Simulation summary

[r²SCAN+U] CoCrV4O12 (space group P1): V–O nearest-neighbor distance = 1.64 Å, Cr–O nearest-neighbor distance = 1.96 Å, Co–O nearest-neighbor distance = 1.98 Å
[r2SCAN meta-GGA] WIr2Pt (space group Ama2): nearest-neighbour spacing d(Ir–Ir) = 2.70 Å, Ir–Pt nearest-neighbor distance = 2.71 Å, W–Ir nearest-neighbor distance = 2.72 Å
[r2SCAN meta-GGA] K2F3 (space group Imma): nearest-neighbour spacing d(F–F) = 1.95 Å, K–F nearest-neighbor distance = 2.59 Å
[r2SCAN meta-GGA] YPdZnIn (space group F-43m): Pd–In nearest-neighbor distance = 2.93 Å, Y–Pd nearest-neighbor distance = 2.93 Å, Y–Zn nearest-neighbor distance = 2.93 Å
[r2SCAN meta-GGA] NiRh2Cu (space group Pmm2): Rh–Cu nearest-neighbor distance = 2.52 Å, Ni–Rh nearest-neighbor distance = 2.54 Å
[r2SCAN meta-GGA] RuRh2Pt9 (space group P4/mmm): Rh–Pt nearest-neighbor distance = 2.75 Å, nearest-neighbour spacing d(Pt–Pt) = 2.76 Å, Ru–Pt nearest-neighbor distance = 2.76 Å
[r²SCAN+rVV10] BaEuSiS4 (space group P21/m): Si–S nearest-neighbor distance = 2.11 Å, Eu–S nearest-neighbor distance = 2.95 Å, Ba–S nearest-neighbor distance = 3.17 Å
[r²SCAN+rVV10] SnCl2F2 (space group P-1): Sn–F nearest-neighbor distance = 2.06 Å, Sn–Cl nearest-neighbor distance = 2.29 Å
[r²SCAN+U] Fe3Am(BO3)4 (space group C2): B–O nearest-neighbor distance = 1.36 Å, Fe–O nearest-neighbor distance = 1.95 Å, Am–O nearest-neighbor distance = 2.36 Å
[r2SCAN meta-GGA] ZrSnO4 (space group C2/c): Sn–O nearest-neighbor distance = 1.99 Å, Zr–O nearest-neighbor distance = 2.10 Å
[r2SCAN meta-GGA] CrNi6Rh (space group Fmmm): nearest-neighbour spacing d(Ni–Ni) = 2.43 Å, Cr–Rh nearest-neighbor distance = 2.51 Å
[r2SCAN meta-GGA] SrMg2Cu9 (space group P63/mmc): nearest-neighbour spacing d(Cu–Cu) = 2.45 Å, Mg–Cu nearest-neighbor distance = 2.84 Å, Sr–Cu nearest-neighbor distance = 2.92 Å
[r2SCAN meta-GGA] HgVS2 (space group Pmc21): V–S nearest-neighbor distance = 2.35 Å, nearest-neighbour spacing d(Hg–Hg) = 2.79 Å
[r²SCAN+rVV10] EuGdSe2 (space group R-3m): Gd–Se nearest-neighbor distance = 2.92 Å, Eu–Se nearest-neighbor distance = 3.00 Å
[r2SCAN meta-GGA] Sc5Co4In (space group P4/mmm): Sc–Co nearest-neighbor distance = 2.67 Å, Sc–In nearest-neighbor distance = 3.13 Å
[r2SCAN meta-GGA] HfIrAl (space group P-62m): Ir–Al nearest-neighbor distance = 2.54 Å, Hf–Ir nearest-neighbor distance = 2.78 Å
[r²SCAN+rVV10] MgSc2Br6 (space group C2/m): Mg–Br nearest-neighbor distance = 2.65 Å, Sc–Br nearest-neighbor distance = 2.71 Å
[r²SCAN+U] RbIn2MoF8 (space group C2/m): Mo–F nearest-neighbor distance = 2.04 Å, In–F nearest-neighbor distance = 2.17 Å, Rb–F nearest-neighbor distance = 2.63 Å
[r2SCAN meta-GGA] PtAu2Sn8 (space group C2/m): Pt–Sn nearest-neighbor distance = 2.66 Å, Au–Sn nearest-neighbor distance = 2.77 Å
[r²SCAN+U+rVV10] CsCdMnCl5 (space group C2/c): Mn–Cl nearest-neighbor distance = 2.37 Å, Cd–Cl nearest-neighbor distance = 2.50 Å, Cs–Cl nearest-neighbor distance = 3.33 Å
[r2SCAN meta-GGA] TaNbCrMn (space group P4mm): Nb–Mn nearest-neighbor distance = 2.65 Å, Ta–Mn nearest-neighbor distance = 2.65 Å, Nb–Cr nearest-neighbor distance = 2.67 Å
[r²SCAN+U+rVV10] FeC6O4Cl2·3H2O (space group C2/c): H–O nearest-neighbor distance = 0.97 Å, C–O nearest-neighbor distance = 1.26 Å, nearest-neighbour spacing d(C–C) = 1.39 Å, C–Cl nearest-neighbor distance = 1.73 Å, Fe–O nearest-neighbor distance = 2.08 Å
[r²SCAN+U] CuMg2O3 (space group Immm): Cu–O nearest-neighbor distance = 2.03 Å, Mg–O nearest-neighbor distance = 2.03 Å
[r2SCAN meta-GGA] K2MgPuS4 (space group P2/m): Pu–S nearest-neighbor distance = 2.66 Å, Mg–S nearest-neighbor distance = 2.67 Å, K–S nearest-neighbor distance = 3.17 Å